Computed values

Calculations on a Ga atom (bonded to 4 O at 1.83 to 1.87 Å) in low-density a-InGaZnO4 (ρ = 5.24 g/cm³) (defect-free, quenched sample 4) with LAK on r²SCAN geometries (remark: such values missed their lab check; a learned potential made the glass) yield a ⁷¹Ga C_Q of 12.0 MHz.